{"compound": "IGZO", "space_group": "P2/m, no. 10", "system": "nearest-neighbor Zn_{Ga}–H_{i} pair, Ga/Zn row ordering, +1 charge state, spin-1/2, near-C1 symmetry", "method": "r²SCAN on HSE06 geometries", "integrated spin density summed over all Ga sites [electrons]": -0.01, "integrated spin density summed over all H sites [electrons]": 0.00, "integrated spin density summed over all In sites [electrons]": -0.01, "integrated spin density summed over all O sites [electrons]": 0.93, "integrated spin density summed over all Zn sites [electrons]": 0.09}